According to rev-vdW-DF2//r2SCAN+rVV10, SiH2(NHtBu)2 adsorbed on fluorinated monoclinic ZrO2(-111), with 18.0 F per nm² (molecular adsorbate, areal density 0.75 nm⁻²) (remark: not checked against measurements; the surface is metastable, as it has a lower form; a bond of the surface opens) has an adsorption energy E_ads (negative = exothermic) of -0.92 eV.
According to r2SCAN+rVV10, HBr adsorbed on TiN(111), with a full layer of O in the places of the next N (coverage 1.08 per nm², intact) (remark: not checked against measurements; an idealized termination) has an adsorption energy E_ads (negative = exothermic) of -0.20 eV.
According to r2SCAN+rVV10, Hf(NMe2)4 adsorbed on amorphous Si3N4 with 4.3 NH2 and 4.3 NH per nm² (molecular adsorbate, areal density 0.86 nm⁻²) (remark: not checked against measurements; one small patch, and a learned potential made the glass; the surface is metastable, as it has a lower form; a bond of the surface opens) has an adsorption energy E_ads (negative = exothermic) of -1.71 eV.
At the RPBE//rev-vdW-DF2 level, Ru(CH3)Cp(CO)2 adsorbed on Ru(0001) (remark: the same calculation in rev-vdW-DF2 missed its lab check) shows an E_ads (negative if bound) of -0.42 eV and a formation energy relative to Ru(s), CH4(g), H2O(g) and H2(g) of 10.82 eV.
At the r2SCAN+rVV10//rev-vdW-DF2 level, NH3* on Rh(111) at an acac precoverage of 1.3 nm⁻² (1.57 nm² cell, acac: acetylacetonate) (remark: the same calculation in rev-vdW-DF2 missed its lab check on clean surfaces; the slab's lower magnetic state isn't used) shows an E_ads (negative if bound) of -1.43 eV.
At the vdW-DF2 level, EtOH adsorbed on Co(0001), with a full layer of H in fcc hollows (molecular adsorbate, areal density 1.19 nm⁻²) (remark: not checked against measurements) shows an adsorption energy E_ads (negative = exothermic) of -0.29 eV.
At the ωB97M-V//r2SCAN+rVV10 level, 3-hexyne adsorbed on bare Cu2O(111) (molecular adsorbate, areal density 0.81 nm⁻²) (remark: the surface is metastable, as it has a lower form; a bond of the surface opens) shows an adsorption energy E_ads (negative = exothermic) of -1.78 eV.
According to r2SCAN+rVV10, pyridine adsorbed on bare bixbyite Y2O3(111) (coverage 0.52 per nm², intact) has an adsorption energy E_ads (negative = exothermic) of -1.42 eV.